First-principles data

When Mn at the Cu(111)/TiN(111) coincidence interface with Ti-terminated TiN (one solute atom per 0.66 nm², matched at 4:3 surface cells, rotated by 30°, TiN strained by -2.4% and -2.4%) is calculated with RPBE (remark: the same calculation in r2SCAN missed its lab check; an idealized interface, with no sites tried inside the TiN; the conductor would break within itself first), the Rice-Wang change in the work of separation per solute atom (negative if embrittling) (solute on the TiN fracture surface) is 0.39 eV.
We ran PBEsol on B_i at the Σ3 (112)[11̄0] STGB in CsCl-type RhAl (one solute atom per 0.87 nm²) (remark: not checked against measurements) and found that its Rice-Wang change in the work of separation per solute atom (negative if embrittling) (solute at its most stable site on either fracture surface) is -1.56 eV.
When MnP-type NiSi with Ti substituted on Ni sites at the (011) twin boundary (one solute atom per 0.66 nm²) is calculated with r2SCAN (remark: not checked against measurements), the Rice-Wang change in the work of separation per solute atom (negative if embrittling) (solute left where the cleavage finds it) is -0.57 eV, the change in the work of separation per area (solute left where the cleavage finds it) is -0.14 J/m² and the free-surface segregation energy from a substitutional site in bulk NiSi (negative if bound) (solute left where the cleavage finds it) is -0.94 eV.
We ran RPBE on substitutional Cl on Ti sites at the (011) twin boundary of C54-TiSi₂ (one solute atom per 1.13 nm², with a the shortest axis and c the longest) (remark: not checked against measurements) and found that its Rice-Wang change in the work of separation per solute atom (negative if embrittling) (solute at its most stable site on either fracture surface) is -4.58 eV.
When NiAl (CsCl prototype), Σ5 (310)[001] symmetric tilt GB, Mn on Al site (one solute atom per 0.78 nm²) is calculated with PBEsol (remark: not checked against measurements), the Rice-Wang change in the work of separation per solute atom (negative if embrittling) (solute left where the cleavage finds it) is 0.08 eV.
When NiAl(110)/WC-type TaN(0001) CSL heterointerface (Ta-terminated TaN) with interstitial F (one solute atom per 1.51 nm², matched at 13:20 surface cells, rotated by 16.1°, TaN strained by 1.5% and -0.6%) is calculated with RPBE (remark: the same calculation in r2SCAN missed its lab check; an idealized interface, with no sites tried inside the TaN; the conductor would break within itself first), the Rice-Wang change in the work of separation per solute atom (negative if embrittling) (solute on the TaN fracture surface) is -3.52 eV.
When In solute at the CSL-matched Cu(111)‖Ru(0001) interface (one solute atom per 0.72 nm², matched at 13:12 surface cells, rotated by 16.1°, Ru strained by -2.7% and -2.7%) is calculated with PBEsol (remark: the same calculation in r2SCAN missed its lab check; an idealized interface, with no sites tried inside the Ru; the conductor would break within itself first), the Rice-Wang change in the work of separation per solute atom (negative if embrittling) (solute on the Cu fracture surface) is -0.94 eV.
When substitutional As on Si sites at the CoSi(001)/TiN(111) interface (B20 CoSi, Ti-terminated TiN) (one solute atom per 1.15 nm², matched at 6:15 surface cells, rotated by 0°, TiN strained by 1.5% and -2.4%) is calculated with PBEsol (remark: the same calculation in r2SCAN missed its lab check; an idealized interface, with no sites tried inside the TiN; the interface was relaxed in a higher electronic state; the conductor would break within itself first), the Rice-Wang change in the work of separation per solute atom (negative if embrittling) (solute on the TiN fracture surface) is 0.09 eV.
When interstitial N at the coincidence interface of tetragonal MoSi2(110) with N-terminated WC-type TaN(0001) (one solute atom per 0.71 nm², matched at 4:9 surface cells, rotated by 0.1°, TaN strained by 2.8% and 2.5%) is calculated with RPBE (remark: the same calculation in r2SCAN missed its lab check; an idealized interface, with no sites tried inside the TaN; the fracture surfaces are metastable), the Rice-Wang change in the work of separation per solute atom (negative if embrittling) (solute on the MoSi2 fracture surface) is -0.42 eV.
When Cl substituting for Al at the coincidence interface of Al3Sc(111) with Ti(0001) (one solute atom per 0.87 nm², matched at 1:4 surface cells, rotated by 0°, Ti strained by -1.6% and -1.6%) is calculated with RPBE (remark: the same calculation in r2SCAN missed its lab check; an idealized interface, with no sites tried inside the Ti; the conductor would break within itself first), the Rice-Wang change in the work of separation per solute atom (negative if embrittling) (solute on the Ti fracture surface) is -2.67 eV.
When Zn at the (112̄1)[11̄00] symmetric tilt grain boundary of hcp Ru (one solute atom per 0.84 nm²) is calculated with r2SCAN (remark: only its sign was checked against measurements; the host has moments that may be an artifact), the Rice-Wang change in the work of separation per solute atom (negative if embrittling) (solute left where the cleavage finds it) is -1.23 eV and the change in the work of separation per area (solute left where the cleavage finds it) is -0.24 J/m².
When P solute at the Σ9(114)[11̄0] STGB in bcc W (one solute atom per 0.85 nm²) is calculated with PBEsol (remark: only its sign in r2SCAN was checked against measurements), the Rice-Wang change in the work of separation per solute atom (negative if embrittling) (solute at its most stable site on either fracture surface) is -1.23 eV.
When interstitial O at the coincidence interface of RuAl(110) with N-terminated TiN(111) (one solute atom per 1.64 nm², matched at 13:21 surface cells, rotated by 11.3°, TiN strained by 1.7% and -1.2%) is calculated with r2SCAN (remark: this method missed its lab check; an idealized interface, with no sites tried inside the TiN; the host has moments that may be an artifact), the Rice-Wang change in the work of separation per solute atom (negative if embrittling) (solute on the RuAl fracture surface) is -1.62 eV and the change in the work of separation per area (solute on the RuAl fracture surface) is -0.16 J/m².
When C solute at the Σ13 (510)/[001] symmetrical tilt grain boundary of fcc Cu (one solute atom per 0.98 nm²) is calculated with r2SCAN (remark: only its sign was checked against measurements), the Rice-Wang change in the work of separation per solute atom (negative if embrittling) (solute at its most stable site on either fracture surface) is -0.12 eV and the change in the work of separation per area (solute at its most stable site on either fracture surface) is -0.02 J/m².
We ran r2SCAN on Ir (fcc) sigma-3 (112)[11̄0] symmetric tilt grain boundary containing O (one solute atom per 0.72 nm²) (remark: only its sign was checked against measurements) and found that its Rice-Wang change in the work of separation per solute atom (negative if embrittling) (solute left where the cleavage finds it) is -2.91 eV and its change in the work of separation per area (solute left where the cleavage finds it) is -0.64 J/m².
When Cl substituting for Mo at the coincidence interface of tetragonal MoSi2(110) with β-Si3N4(0001) (one solute atom per 0.53 nm², matched at 3:1 surface cells, rotated by 29.9°, Si3N4 strained by 3.1% and 2.8%) is calculated with RPBE (remark: the same calculation in r2SCAN missed its lab check; an idealized interface, with no sites tried inside the Si3N4; the fracture surfaces are metastable; includes a transfer of charge that parted faces wouldn't have), the Rice-Wang change in the work of separation per solute atom (negative if embrittling) (solute on the Si3N4 fracture surface) is -1.16 eV.